{"compound": "amorphous SiO2 dried to 1.4 free OH per nm², with strained Si atoms exposed", "system": "reaction Hf(NMe2)4 → HfC4H12N2* + C2H6N* + C2H6N* (Hf(NMe2)4 = tetrakis(dimethylamido)hafnium) at a full inhibitor layer of butanethiol (bound by BuSH → C4H9S* + H*; 0.7 per nm²), 1.45 nm² supercell, gas pressure 10 Pa", "method": "transition-state theory on optB88-vdW//r2SCAN+rVV10", "remark": "not checked against measurements; an unconfirmed saddle; one patch of a glass that a learned potential made; the product can fall back, so it assumes a further step that takes 1 s; the slab has a lower form; with estimated vibrations", "log10 of the net rate per site in s⁻¹, ignoring competing reactions (150 °C)": -2.4, "log10 of the net rate per site in s⁻¹, ignoring competing reactions (250 °C)": -2.7, "log10 of the net rate per site in s⁻¹, ignoring competing reactions (350 °C)": -5.5}